{"formula": "α-cristobalite SiO2(101) with 4.9 single silanols per nm²", "case": "band of the bend of OH bonded to Mo (the higher in wavenumber of 2 such; one mode per cell) at the reacting site after the step O-MoCl3(OH)* + H2O → O-MoCl2(OH)2* + HCl (earlier: MoCl5 binds at O-H and loses Cl as HCl, then H2O replaces the grafted group's Cl with OH, releasing HCl), 1.6 nm² cell", "xc": "PBEsol", "remark": "not checked against measurements; the product may have lower forms", "infrared intensity per cell for polarization perpendicular to the surface [km/mol]": 1.6}